We ran revTPSS on LiAg3Br4 (I-42m) and found that its computed max. energy gap near EF is 1.934 eV and its computed occupied-unoccupied gap is 1.934 eV. When Ge-site Fe (FeGe) in GeNbO6Sc (P4_2nm) (25% Fe) is calculated with r2SCANh, the computed max. energy gap near EF is 1.338 eV, the computed occupied-unoccupied gap is 1.338 eV, the M_tot per cell is 4 μB and the largest atomic spin magnetic moment is 3.401 μB. We ran HSE06 on Al2As8GaIn5 (Pm) and found that its computed max. energy gap near EF is 0.909 eV and its computed occupied-unoccupied gap is 0.909 eV. When O-site H (HO) (next to 1 Au and 2 Mn) in AuMnO3 (P-1) (1 in 18) is calculated with HSE06 (remark: not the ground state), the computed max. energy gap near EF is 1.772 eV, the computed occupied-unoccupied gap is 1.772 eV, the M_tot per cell is 25 μB and the largest atomic spin magnetic moment is 4.210 μB. When Cl substituting for Te (site 3 of 3) in Mo4S2Se3Te3 (P1) (1 in 6) is calculated with HSE06+D3(BJ), the computed max. energy gap near EF is 0.684 eV. We ran HSE06 on a neutral Ga-on-Al antisite (GaAl) in AlGa3P3Sb (Amm2) (32-atom cell) and found that its computed max. energy gap near EF is 0.833 eV and its computed occupied-unoccupied gap is 0.833 eV. We ran rVV10 on Hf4SSe7 (Pm) and found that its computed max. energy gap near EF is 0.437 eV and its computed occupied-unoccupied gap is 0.437 eV. We ran WC on Ga-site Zn (ZnGa) in AsBGaP (R3m) (under -1.2% of biaxial strain in the (0001) plane (on the ordered crystal's own axes), 1 in 7) and found that its computed max. energy gap near EF is 0.366 eV and its computed occupied-unoccupied gap is 0.000 eV.